{"formula": "trigonal ordered Ga0.75Al0.25Se0.5S0.5", "sg": "P3m1", "case": "point defect V_Al^{0}, 32-atom cell, from the pure elements", "xc": "SevenNet-l3i5 (machine-learned potential)", "remark": "doubtful: it includes the strain energy of another functional's geometry", "formation energy E_f [eV]": 2.6}